Simulation summary

crystal	symmetry	system	method	remark	result
rhodium interstitial in amorphous MgSiO3	-	in charge state -1, E_F = (E_VBM + E_CBM)/2, averaged over the most favourable site per cell	DD-PBE0 on r2SCAN geometries	not checked against measurements; a learned potential made the glass	solution energy (against a free Rh atom) 0.14 eV
ordered Mg0.75Cd0.25Te	P-43m, No. 215	ruthenium substitutional on magnesium, chemically ordered alloy, elemental reservoirs (Δμ_i = 0 for all species)	DFT-HSE06	a hybrid suits this metal reservoir poorly; not checked against measurements	formation energy with Fermi level in mid gap 3.44 eV; most stable charge with Fermi level in mid gap 0.00 e; formation energy with Fermi level at valence band top (charge +2) 2.44 eV; formation energy with Fermi level at valence band top (charge +1) 2.75 eV; formation energy with Fermi level at valence band top (charge 0) 3.44 eV; formation energy with Fermi level at valence band top (charge -1) 5.16 eV
BN	F-43m, No. 216	silicon-carbon pair (Si_B–C_B), charge 0, Cs symmetry, atom: the defect's C, with 3 N and 1 Si as neighbours	PBEsol at r2SCAN's lattice	-	single-atom (Einstein) wavenumber (stiffest axis, with all other atoms held) 983 cm-1
a-Si:H with 10 at.% H (H12Si108 model)	-	reaction Si-H + HBr → Si-Br + H2 of one molecule with one Si-H bond, one bond, 1.49 Å, low-TS site, attacked Si: H 1.49 Å, Si 2.32 Å, Si 2.32 Å, Si 2.35 Å, leaving H: 1 Si	transition-state theory on r2SCAN+rVV10	not checked against measurements; a learned potential made the glass; other bonds change too; may be several orders of magnitude too high; the highest of 3 saddles; a higher saddle may lie on the way; no tunnelling or back reaction	log10 of the rate constant in s⁻¹ (once the molecule is beside the bond, 25 °C) 10.3
pristine AlN(10-10)	-	C atom (in C2H5; bonded to 3 H and C) of reacted AlEt3 (split into C4H10Al (on Al and N) and C2H5 (on Al)), θ = 1.08 nm⁻²	r2SCAN on r2SCAN+rVV10 geometries	other products may be lower	Bader charge of C (ground state) -0.13 e; Bader charge of C (with the core hole, counting its charge) -1.17 e; adsorbate's gain of Bader electrons with the core hole (which overstates the charge transfer) 0.18
gaseous Hf(CF3)(NMe2)3	-	name: tris(dimethylamido)(trifluoromethyl)hafnium	ωB97M-V without VV10//ωB97X-D3(BJ)	-	dipole moment 4.69 D
tetragonal PbTiO3	-	manganese substitutional on lead	DFT-r2SCAN	this charge state isn't settled	Bader charge of the Mn atom (defect charge 0) 1.49 e
ferroelectric o-phase (Pca21) Hf0.5Zr0.5O2 (001) layer between two grounded B-terminated TiB2 (0001) contacts	-	8 cation layers thick, ordered alloy, AlB2-type TiB2 strained to match the film, abrupt interfaces, single domain, polarization relative to cubic fluorite	RPBE on r2SCAN+rVV10 geometries	the same calculation in HSE06 missed its lab check	electron barrier (interface that the polarization points toward) 2.79 eV; hole barrier (interface that the polarization points toward) 1.42 eV
tetragonal (P42/nmc) Hf0.5Zr0.5O2 with uncompensated O vacancies on 3.12% of the O sites	-	Hf16Zr16O62 SQS supercell, one configuration, matched to the polar phase's (001) plane at -2% biaxial strain, own lowest-energy orientation	r2SCAN+rVV10	-	effective coordination number of Hf 6.5; mean bond length of Hf 2.130 Å; effective coordination number of Zr 6.4; mean bond length of Zr 2.153 Å; effective coordination number of O 3.3; mean bond length of O 2.140 Å
ordered In0.125Al0.875N	Cm, No. 8	rhenium substitutional on indium, ordered alloy	r2SCAN with HSE06 band edges	spin-orbit coupling matters here, and is left out; less sure for a partly filled d or f shell; the host's gap may be too narrow	transition level above valence band (+2/+1) 2.48 eV; transition level below conduction band (+2/+1) 2.05 eV; transition level above valence band (+1/0) 3.29 eV; transition level below conduction band (+1/0) 1.24 eV; transition level above valence band (0/-1) 4.12 eV; transition level below conduction band (0/-1) 0.41 eV
amorphous In-Ga-Zn oxide (In:Ga:Zn = 3:1:1)	-	In atom (bonded to 6 O; 2.81 Å from the defect) at interstitial H (charge -1; as a hydroxyl; nearest metals In at 2.3 Å, Zn at 2.3 Å, Zn at 2.6 Å, In at 2.7 Å and In at 2.8 Å)	DFT-r2SCAN	not checked against measurements; a learned potential made the glass; it may ionize in a larger cell; metals trap two of the electrons, and in HSE06 such forms are almost never as stable as charge +1; without the cell's charged background, about 0.2 eV higher per unit of positive charge; with the core hole its sign may differ	initial-state In 1s binding-energy shift (relative to its element's mean in the defect-free film) -0.45 eV; initial-state In 1s binding-energy shift (relative to the same atom without the defect) -0.21 eV
rutile GeO2	P42/mnm	Ru on Ge's site, net spin 2 μB at charge 0 and 1 μB at charge -1	HSE06 + one-dimensional multiphonon theory	other routes probably dominate; such values missed their lab check badly, and real capture can be far faster	direct multiphonon capture cross-section at 300 K (electron capture at charge 0) 3.6e-23 cm²; direct multiphonon capture cross-section at 150 K (electron capture at charge 0) 5.2e-23 cm²; direct multiphonon capture cross-section at 450 K (electron capture at charge 0) 2.9e-23 cm²; direct multiphonon capture coefficient at 300 K (electron capture at charge 0) 8.1e-16 cm³/s; activation energy of the capture cross-section near 300 K (electron capture at charge 0) -0.01 eV